## a-InGaZnO₄ (cooling rate 270 K/ps), Zn atom (bonded to 5 O; 2.33 Å from the defect) at interstitial H (charge +1; as a hydroxyl; nearest metals Zn at 2.3 Å, In at 2.6 Å, Ga at 2.6 Å, Zn at 2.7 Å and In at 3.0 Å)
r2SCAN results
remark: not checked against measurements; a learned potential made the glass; without the cell's charged background, about 0.2 eV higher per unit of positive charge; with the core hole its sign may differ
initial-state zinc 1s core-electron binding energy minus its mean value in the film without defects: -0.26 eV
initial-state chemical shift of the Zn 1s XPS binding energy from the same atom's defect-free value: 0.10 eV